Computed values

a mean-field microkinetic model on rev-vdW-DF2 (worse than guessing on published processes) predicts that Cu thermal ALD on the Cu(111) surface with alternating Cu(hfac)(cod) and H2O pulses, Cu(hfac)(cod) first (doses: 10 Pa for 2 s then 100 Pa for 10 s, with 5 s purges, cod: 1,5-cyclooctadiene, hfac: hexafluoroacetylacetonate) (remark: this model missed its lab check; the precursor already loosens a ligand as it lands; the model has no sink for the precursor's carbon, so any that stays limits growth; saturation is unsure, as dense layers rebuild the surface; no growth of Cu, with solid C favoured; that may be false, as this functional puts deposition too far uphill) has a net Cu GPC at 100 °C of 0.00 atoms/nm², a net Cu GPC at 200 °C of 0.00 atoms/nm² and a net Cu GPC at 300 °C of 0.025 atoms/nm². r2SCAN + transition-state theory with a kT/h prefactor predicts that an N DB with two Si back bonds near the Si3N4/(001) Si interface (0.0 Å into the Si from interface 2, total charge -1, reaction: N-H + H in a bond of the channel → bare N + H2) (remark: one path at one site in one model; the bonds that change differ from those named; not checked against measurements) has a log10(k_f/s⁻¹) with zero-point energy correction at 125 °C of -0.8 and a log10(k_f/s⁻¹) with zero-point energy correction at 400 °C of 5.1. r2SCAN on r2SCAN+rVV10 geometries gives a surface O atom (bonded to Mo of the adsorbate; 2.1 Å above the adsorbate-free surface's top heavy atom) beside reacted MoF6 (split into F4MoO (with O from the slab, on O and Ti) and 2 × F (on Ti)) on clean rutile TiO2(110) surface (areal coverage of 0.87 per square nanometer) (remark: other products may be lower) a ground-state partial charge on O from Bader analysis of -0.71 e and a Bader charge of O with the core hole (hole charge included) of -0.47 e. PBEsol ΔSCF on r2SCAN+rVV10 geometries gives a surface Ti atom (bonded to 8 Si, and to Cl of the adsorbate; 0.1 Å above the adsorbate-free surface's top heavy atom; one of 2 alike) beside intact adsorbed MoCl5 on clean C54 TiSi2(001) surface (areal coverage of 0.64 per square nanometer) (remark: its lab check passed, but had no case like this; the thin slab distorts; the surface is metastable, as it has a lower form; its calibration, in a metal, may not carry over; at best metastable, as a reacted form is lower) a Ti 2p3/2 BE (vs. E_F, one-point calibration to experiment) of 453.97 eV. r²SCAN gives a substitutional C impurity at the La site (CLa) in A-lanthanum oxide (N↑ − N↓ equivalent to 0 μB at q = -1 and 1 μB at q = -2, higher-lying local minimum at q = -1) (remark: it has rearranged away from the named sites; one charge is never the lowest (negative U); the same atoms are lower as another defect; from an extrapolated curve; such values missed their lab check) a Franck–Condon energy E_FC in final charge state -2, from the ground-state geometry of initial charge state -1 of 1.03 eV and a mean number of phonons emitted (Huang–Rhys factor) on relaxing in charge state -2 from the charge -1 geometry of 29. HSE06 predicts that interstitial La (La_i) in zinc-blende indium phosphide (at the global minimum of its migration energy profile) (remark: a rival form or path lies close; the same calculation in r2SCAN missed its lab check) has a ΔV_rel (q = +3, E_F = E_V) of 48.5 Å³ and a relaxation volume in charge state +3 with the Fermi level at the conduction band minimum of 91.1 Å³. r2SCAN+rVV10 gives an O atom (bonded to C, and to Hf of the surface) of intact adsorbed CF3COOH on fluorinated m-HfO2(-111) slab with 18.3 F atoms per nm² of surface (areal coverage of 0.76 per square nanometer) (remark: the surface is metastable, as it has a lower form; a bond of the surface opens) a length of the O–C bond of 1.23 angstrom, an adsorbate–substrate bond distance d(O–Hf) of 2.24 angstrom and a z coordinate relative to the highest non-hydrogen atom of the slab without adsorbate of 0.0 angstrom. optB88-vdW//rev-vdW-DF2 gives the reaction SiH3CH3* → CH3* + SiH3* on Si-terminated Mo3Si(110) precovered with 8.9 Si per nm² (1.35 nm² cell) (remark: not checked against measurements) an energy of reaction with all species adsorbed separately of -0.86 eV. r2SCAN+rVV10 gives the reaction Si-C + HBr → Si-Br + H-C of one molecule with one Si-C bond in amorphous silicon oxycarbide with 9% C and no H (modelled as Si42C10O64) (at one 1.97 Å bond picked for a low product, with the attacked Si bonded to 3 O and 1 C, and the leaving C to 4 Si at angles of 100°, 110° and 111° to the bond) (remark: barely checked against measurements; the glass is a bond-switching model; other bonds change too; probably about 0.2 eV too low, to judge by coupled cluster on molecules; the highest of 2 saddles; a higher saddle may lie on the way) a saddle-point energy (isolated molecule + pristine glass taken as zero) of 1.39 eV and a barrier height from the molecule's lowest-energy configuration adjacent to the bond of 1.84 eV. r2SCAN on r2SCAN+rVV10 geometries gives the reaction Ti-O + H2 → Ti-H + H-O of one molecule with one Ti-O bond in amorphous SrTiO3 (at one 1.84 Å bond picked for a low product, with the attacked Ti bonded to 5 O, and the leaving O to 1 Ti and 4 Sr at angles of 89°, 95°, 105° and 159° to the bond) (remark: barely checked against measurements; a learned potential made the glass; other bonds change too; probably about 0.2 eV too low, to judge by coupled cluster on molecules; the search is unsure in glasses with a metal; reducing the cations instead may be far more favourable; includes the molecule's move from another atom, where it may react more easily; the attacked bond doesn't fully break) a barrier height from the molecule's lowest-energy configuration adjacent to the bond of 0.90 eV. HSE06 predicts that a vacant As site close to the coherent, pseudomorphic Al0.25Ga0.75As/GaAs(001) interface (9.2 Å deep in GaAs, measured from interface 1, 4-fold coordinated by Ga) (remark: one site in one model; a metastable level; this method missed its lab check) has a +1/0 CTL relative to the Al0.25Ga0.75As VBM of 0.89 eV, a (+1/0) charge transition level below the CBM of Al0.25Ga0.75As of 0.68 eV, a 0/-1 CTL relative to the GaAs VBM of 0.60 eV, a (0/-1) charge transition level below the CBM of GaAs of 0.65 eV, a 0/-1 CTL relative to the Al0.25Ga0.75As VBM of 0.74 eV and a (0/-1) charge transition level below the CBM of Al0.25Ga0.75As of 0.83 eV. DD-PBE0 on r2SCAN geometries predicts that interstitially incorporated Ni in amorphous ZrSiO4 (q = +1, E_F = E_g/2 above the VBM, average of the lowest-energy sites of all cells) (remark: not checked against measurements; a learned potential made the glass) has a solution energy referenced to the isolated Ni atom of -3.55 eV. DD-PBE0 on HSE06 geometries predicts that interstitial W (W_i) in wurtzite gallium nitride [P6_3mc, #186] (net charge +2, S = 1 spin state, roughly Cs-symmetric) has a sum of Ga atomic spin populations of 0.15 electrons, a sum of N atomic spin populations of 0.41 electrons and a sum of W atomic spin populations of 1.45 electrons. DD-PBE0 on HSE06 geometries predicts that a substitutional Si impurity at the Al site adjacent to a substitutional Ge impurity at the Al site (SiAl–GeAl) in α-alumina (charge +1, spin 1/2, about C1 symmetry, nucleus: O with 3 Al at 1.85 to 1.97 Å and 1 Ge at 1.94 Å, 1.94 Å from the atom with the most spin) (remark: this charge is never the stable one) has a ¹⁷O isotropic hyperfine coupling constant of -138 MHz, a uniaxial hyperfine constant b of the oxygen-17 nucleus (A∥ = a + 2b) of -20.0 MHz and a local spin population from Voronoi analysis of 0.118 electrons. r2SCAN+rVV10 predicts that the reaction O-Zr(C5H5)(NMe2)2* + OH → O-Zr(C5H5)(NMe2)(NMeCH2)* + H2O (hydrogen abstraction by a radical; following O-H* + ZrCp(NMe2)3 → O-Zr(C5H5)(NMe2)2* + HNMe2; the grafted Zr is bonded to one O of the surface) on α-cristobalite SiO2(101) with a single-silanol surface concentration of 4.9 × 10¹⁴ cm⁻² (in-plane supercell area of 1.63 nm²) has a Δμ_z per cell (z outward, surface after the step minus surface before, any gaseous product removed) of -0.03 e Å. r2SCAN ΔSCF predicts that a Zn atom (neighbours O at 1.96, 1.98, 1.98 and 2.09 Å; nearest metal Zn at 2.71 Å; 2.54 Å from the defect) at an O vacancy (charge +2; the missing O was bonded to 2 Ga and 2 Zn; nearest metals Zn at 2.1 Å, Ga at 2.5 Å, Zn at 2.5 Å, Ga at 3.3 Å and Ga at 3.3 Å) in amorphous InGaZnO_x (In/Ga/Zn molar ratio 1/3/6) (remark: not checked against measurements; a learned potential made the glass; includes a lasting rearrangement of the glass; without the cell's charged background, about 0.2 eV higher per unit of positive charge) has a Zn 2p chemical shift in binding energy, referenced to the average of all Zn sites in the defect-free film of 0.74 eV.